DFT results

- LaCoRuGa₂ (space group I4̄m2): r2SCAN La 5d PDOS at E_F (states/eV/La atom) 0.34, La 4f PDOS at E_F (states/eV/La atom) 0.037, Co 3d PDOS at E_F (states/eV/Co atom) 0.43, Ru 4d PDOS at E_F (states/eV/Ru atom) 0.25, Ga 4s PDOS at E_F (states/eV/Ga atom) 0.013, Ga 4p PDOS at E_F (states/eV/Ga atom) 0.20
- Ca₂Mg₃Zn₄ (space group C2/m): r2SCAN Ca 3d PDOS at E_F (states/eV/Ca atom) 0.70, Zn 3d PDOS at E_F (states/eV/Zn atom) 0.006
- CaLaInSn (space group Pmmm): r2SCAN Ca 3d PDOS at E_F (states/eV/Ca atom) 0.21, La 5d PDOS at E_F (states/eV/La atom) 0.56, La 4f PDOS at E_F (states/eV/La atom) 0.11, In 5s PDOS at E_F (states/eV/In atom) 0.042, In 5p PDOS at E_F (states/eV/In atom) 0.34, Sn 5s PDOS at E_F (states/eV/Sn atom) 0.031
- ordered Hf₀.₅Zr₀.₅Sn₂ (space group Amm2): r2SCAN Hf 5d PDOS at E_F (states/eV/Hf atom) 0.47, Zr 4d PDOS at E_F (states/eV/Zr atom) 0.52, Sn 5s PDOS at E_F (states/eV/Sn atom) 0.038, Sn 5p PDOS at E_F (states/eV/Sn atom) 0.13
- Ca₃Pd₂Zn₂P₄ (space group P3̄m1): r2SCAN Ca 3d PDOS at E_F (states/eV/Ca atom) 0.15, Pd 4d PDOS at E_F (states/eV/Pd atom) 0.46, Zn 3d PDOS at E_F (states/eV/Zn atom) 0.001, P 3p PDOS at E_F (states/eV/P atom) 0.36
- Co3Zn22 (space group C2/m): r2SCAN Co 3d PDOS at E_F (states/eV/Co atom) 1.25, Zn 3d PDOS at E_F (states/eV/Zn atom) 0.007
- Fe3N (space group C2221): r2SCAN Fe 3d PDOS at E_F (states/eV/Fe atom) 0.48, N 2p PDOS at E_F (states/eV/N atom) 0.13
- ZrFeCoP₂ (space group I4̄m2): r2SCAN Zr 4d PDOS at E_F (states/eV/Zr atom) 0.52, Fe 3d PDOS at E_F (states/eV/Fe atom) 0.76, Co 3d PDOS at E_F (states/eV/Co atom) 0.64, P 3p PDOS at E_F (states/eV/P atom) 0.13
- Ta₅Ir₄Pd (space group P4/mmm): r2SCAN Ta 5d PDOS at E_F (states/eV/Ta atom) 0.88, Ir 5d PDOS at E_F (states/eV/Ir atom) 0.36, Pd 4d PDOS at E_F (states/eV/Pd atom) 0.23
- TiTa₃Nb₄ (space group P4/mmm): r2SCAN Ti 3d PDOS at E_F (states/eV/Ti atom) 1.69, Ta 5d PDOS at E_F (states/eV/Ta atom) 1.10, Nb 4d PDOS at E_F (states/eV/Nb atom) 1.25
- CaAuCd (space group Pnma): r2SCAN Ca 3d PDOS at E_F (states/eV/Ca atom) 0.42, Au 5d PDOS at E_F (states/eV/Au atom) 0.041, Cd 4d PDOS at E_F (states/eV/Cd atom) 0.005
- La2Au3Ga (space group Imm2): r2SCAN La 5d PDOS at E_F (states/eV/La atom) 0.92, La 4f PDOS at E_F (states/eV/La atom) 0.14, Au 5d PDOS at E_F (states/eV/Au atom) 0.091, Ga 4s PDOS at E_F (states/eV/Ga atom) 0.036, Ga 4p PDOS at E_F (states/eV/Ga atom) 0.94